When a sheet of ZrTi2Sn2Se10 (space group C2/m) (1 layer) is calculated with HSE06+D3(BJ), the CBM depth below vacuum is 5.20 eV.

When a 2D slab of GeRhTe3 (space group R-3) (3 layers) is calculated with HSE06+D3, the CBM depth below vacuum is 4.30 eV.

We ran HSE12s on the (010) surface of CdZn3S3Te (space group Cm) (7.9 Å film) and found that its CBM depth below vacuum is 3.33 eV.

When the (0 0 1) facet of CdAs2 (cadmium diarsenide) (space group P21/c) (12.3 Å film) is calculated with HSEsol, the CBM depth below vacuum is 4.74 eV.

We ran HSE06 on the (11-20) facet of Zn3CdSe3Te (space group P3m1) (8.2 Å film) and found that its CBM depth below vacuum is 3.50 eV.

We ran PBEsol on the (100) surface of Li2ZnSiS4 (space group I-4) (11.1 Å film) and found that its CBM depth below vacuum is 3.52 eV.

We ran r2SCAN on the (1 0 0) facet of BiYSe (space group P4/nmm) (4.2 Å film) and found that its CBM depth below vacuum is 3.83 eV.

When a 2D slab of Bi3SbS2Te4 (space group Pm) (2 layers) is calculated with r2SCAN+rVV10 (remark: doubtful), the CBM depth below vacuum is 4.49 eV.

We ran r2SCAN+rVV10 on the (1 0 0) facet of ordered In0.4Ga0.6Sb (space group I-4m2) (8.9 Å film) and found that its CBM depth below vacuum is 4.03 eV.

When a neutral Ge vacancy defect in a sheet of SrGe2As2 (35-atom cell) is calculated with HSE06 (remark: doubtful), the CBM depth below vacuum is 4.97 eV.

When the (100) surface of MgCdS2 (space group P-4m2) (10.2 Å film) is calculated with HISS, the CBM depth below vacuum is 3.41 eV.

When the (0 1 0) facet of Al2O3 (aluminum(III) oxide) (space group C2/c) (11.5 Å film) is calculated with HSEsol, the CBM depth below vacuum is 3.03 eV. As measured, Al2O3 (amorphous) has an electron affinity of 3 eV.

We ran r2SCAN on a sheet of CoCl3 (space group P-31m) (1 layer) and found that its CBM depth below vacuum is 5.34 eV.

We ran LDA on the (1 0 1) facet of Rb2TeBr6 (rubidium hexabromotellurate(IV)) (space group I4/m) (18.6 Å film) and found that its CBM depth below vacuum is 4.16 eV.

When the (100) surface of In2Se5 (space group I4/m) (7.3 Å film) is calculated with r2SCAN, the CBM depth below vacuum is 4.09 eV.

We ran PBEsol on the (11-20) surface of Mg2Cd3S5 (space group R-3m) (3.8 Å film) and found that its CBM depth below vacuum is 4.11 eV.

When the (110) surface of ZnO (space group I4/m) (17.4 Å film) is calculated with r2SCAN, the CBM depth below vacuum is 4.33 eV. Measurements on ZnO (P63mc) find an electron affinity of 4.4 eV (approximate value).

When the (0 1 0) facet of ordered InAs0.4Sb0.6 (space group Cm) (6.7 Å film) is calculated with EV93, the CBM depth below vacuum is 3.86 eV.

We ran LDA on a sheet of InTe (space group R-3m) (1 layer) and found that its CBM depth below vacuum is 4.05 eV.

When the (100) surface of Sr2In2O5 (space group C2/m) (9.6 Å film) is calculated with HSE06, the CBM depth below vacuum is 2.09 eV.

We ran PBEsol on the (0 1 0) facet of Pb3S2Se (space group P21/m) (4.2 Å film) and found that its CBM depth below vacuum is 3.18 eV.

When the (11-20) facet of Zn2CdMgTe4 (space group P3m1) (8.8 Å film) is calculated with PBEsol, the CBM depth below vacuum is 3.48 eV.

We ran HSE06 on a sheet of NiBi2F8 and found that its CBM depth below vacuum is 3.94 eV.

We ran HISS on the (010) surface of OsBiSe (space group P21/c) (12.8 Å film) and found that its CBM depth below vacuum is 4.38 eV.